| formula | symmetry | method | result |
|---|---|---|---|
| MgZrAl2 | #123 | r2SCAN meta-GGA | unscreened plasma energy of the conduction electrons 5.05 eV; minimum principal-axis bare plasma energy ħω_p,min 4.90 eV; lowest-energy plasmon 15.16 eV; solar absorptivity of the opaque material 45 %; light transmittance τv of a 10 nm layer 20 %; hyperbolic spectral bandwidth Δ(ħω) 0.00 eV |
| manganese diboride | #59 | r2SCAN meta-GGA | intensity reflection coefficient at 450 nm 45 %; intensity reflection coefficient at 550 nm 45 %; intensity reflection coefficient at 633 nm 47 %; intensity reflection coefficient at 650 nm 47 % |
| TiCuAu2 | #47 | r2SCAN meta-GGA | average Bader charge of Ti 1.45 e; average Bader charge of Cu 0.30 e; average Bader charge of Au -0.87 e |
| AlSiSe3 | #162 | r²SCAN+rVV10 | energy separation between the two highest valence bands 0.21 eV |
| NaGaNb(PO4)3 | #161 | r²SCAN shifted to the HSE06 gap | optical absorption edge at 1 μm⁻¹ (direct transitions only) 4.49 eV; theoretical absorption threshold measured from the band-gap energy 0.22 eV; optical absorption edge at 10 μm⁻¹ (direct transitions only) 4.77 eV; 589 nm absorption coefficient due to k-conserving transitions 0.00 per μm; ideal PCE at 0.5 μm absorber thickness (direct transitions only) 0.0 % |
| Sr2Pt3Au4 | Fmmm | r2SCAN meta-GGA | ε1 at 633 nm -2.1; imaginary part of the dielectric constant at a wavelength of 633 nm 22 |
| Eu3InP3 | #62 | r²SCAN+rVV10 | volume-normalised absorption cross-section of a small spherical particle in water over 400–700 nm 6.5 μm²/μm³; volume-normalised absorption cross-section of a small spherical particle in water over 700–1350 nm 5.8 μm²/μm³ |
| KGa(SeO3)2 | #62 | r2SCAN meta-GGA | hole effective mass along a 2.3 m_e; c-axis hole effective mass 3.0 m_e; mh* (∥ b) 12 m_e |
| Zr2CuAs | #38 | r2SCAN meta-GGA | Im ε_inter at ħω = 0.5 eV 26; Im ε_inter at ħω = 0.75 eV 21; Im ε_inter at ħω = 1 eV 21; Im ε_inter at ħω = 1.25 eV 14; Im ε_inter at ħω = 1.5 eV 15; Im ε_inter at ħω = 2 eV 15 |
| La2Mg3Pt2Al | #8 | r2SCAN meta-GGA | plasma frequency 2.92 eV; root-mean-square Fermi velocity 3.92 ×10⁵ m/s; resistivity–mean free path product (ρλ) 24.3 ×10⁻¹⁶ Ω m²; ħω_p,min 2.35 eV; max. plasma freq. 3.74 eV; figure of merit ρλ along the optimal transport axis 16.0 ×10⁻¹⁶ Ω m² |
| NaCoNp2S4 | #63 | r2SCAN meta-GGA | formation energy per atom -1.6 eV atom⁻¹ |
| SrYCoO4 | I4mm | r²SCAN+U | shear modulus G 107 GPa; Young's modulus (Y) 266 GPa; ν 0.24; mass density 5.99 g/cc; B 171 GPa; elastic anisotropy index Aᵁ 0.26 |